DFT results

compound & space group & case & method & remark & specific surface energy [J/m2] \\
\hline
Sc3PdAl3Ge2 & P-62m & (11-21) surface & r²SCAN+rVV10 & - & 1.51 \\
TiZn$_2$Ge(110) surface & P4/mmm & - & DFT (PBEsol) & - & 1.40 \\
Li2In2SiSe6 & Cc & (010) surface & r2SCAN meta-GGA & - & 0.36 \\
CsSbTe2 & R-3m & (11-26) surface & r²SCAN+rVV10 & - & 0.29 \\
Nb$_2$PdTe$_6$(0001) surface & P$\bar{3}$1m & - & r²SCAN+rVV10 & - & 0.19 \\
BaTi$_5$O$_{11}$ (barium pentatitanate) & P2$_1$/c & (11$\bar{1}$) facet & r2SCAN meta-GGA & - & 0.93 \\
Ta$_{11}$OsSi$_{24}$(20$\bar{1}$) surface & C2 & - & r2SCAN meta-GGA & - & 2.12 \\
Gd$_3$Ni$_7$B$_2$(10$\bar{1}$0) surface & P6$_3$/mmc & - & r2SCAN meta-GGA & - & 1.65 \\
ErZnAsO & P4/nmm & (103) surface & r²SCAN+rVV10 & may be polar & 1.16 \\
AgMg$_2$InS$_4$(120) surface & Pmn2$_1$ & - & r2SCAN meta-GGA & - & 0.53 \\
Cu$_2$HfGa(11$\bar{2}$1) surface & P6$_3$/mmc & - & r2SCAN meta-GGA & perhaps lowered by a distortion & 1.95 \\
Mg2Ir & I4/mmm & (001) surface & r2SCAN meta-GGA & - & 0.61 \\
HfPdGe(112) surface & Pnma & - & r2SCAN meta-GGA & - & 1.86 \\
Lu$_2$Ni$_{21}$B$_6$(311) surface & Fm$\bar{3}$m & spin-unpolarized & RPBE & - & 1.94 \\
Sr3NiPtO6 & R-3c & (01-12) surface & r2SCAN meta-GGA & - & 1.18 \\
Ca$_5$Sn$_2$As$_6$(110) surface & Pbam & - & r2SCAN meta-GGA & - & 0.68 \\
CuHgInTe3 & Cm & (31-2) surface & r²SCAN+rVV10 & - & 0.41 \\
SiAs$_2$Se$_4$(20$\bar{3}$) surface & Cm & - & r²SCAN+rVV10 & may be polar & 0.31 \\
CuIn3P2Te2 & Fmm2 & (112) surface & r2SCAN meta-GGA & - & 0.51 \\
RbAu$_3$Se$_2$(0001) surface & P$\bar{3}$m1 & - & r²SCAN+rVV10 & may be polar & 0.50 \\
HfNi$_6$Si$_4$(01$\bar{1}$5) surface & R$\bar{3}$m & spin-unpolarized & DFT (PBEsol) & - & 2.20 \\
Fe$_2$CoPt$_4$Cu(001) surface & P4mm & - & r2SCAN meta-GGA & - & 1.82 \\
Ti$_5$CoSb$_2$(210) surface & I4/mcm & - & r2SCAN meta-GGA & - & 1.46 \\
CaZn$_2$Sb$_2$(10$\bar{1}$3) surface & P$\bar{3}$m1 & - & r²SCAN+rVV10 & - & 0.63 \\
Y2NiGaGe5 & Amm2 & (110) surface, no spin & r2SCAN meta-GGA & - & 1.09 \\
Hf$_2$Ag(101) surface & I4/mcm & - & r²SCAN+rVV10 & - & 1.87 \\
MgSiF$_6$ (magnesium fluorosilicate) & R$\bar{3}$ & (01$\bar{1}$2) facet & r²SCAN+rVV10 & - & 0.63 \\
LaPd$_2$Au(221) surface & P4/mmm & - & r2SCAN meta-GGA & - & 0.87 \\
CuInGeS$_4$(100) surface & I$\bar{4}$ & - & r2SCAN meta-GGA & may be polar & 0.75 \\
Sb$_2$SiTe$_4$(0001) surface & R$\bar{3}$m & - & r²SCAN+rVV10 & - & 0.16 \\
Tl6Te3S & P21/c & (11-1) surface & r2SCAN meta-GGA & - & 0.14 \\
CoPd$_3$Si$_8$(100) surface & Pm$\bar{3}$m & spin-unpolarized & DFT (PBEsol) & - & 1.18 \\